Crystal & Space group & System & Theory & Average DOS within approximately ±0.4 eV of the Fermi level [states/eV per atom] \\
\hline
MgLa2Zn4Si3 & P-4m2 & - & OFR2 & 0.324 \\
NbNiAl2 & I-4m2 & Cd_Al (site 2 of 2), 5.56% Cd doping & MS1 & 0.770 \\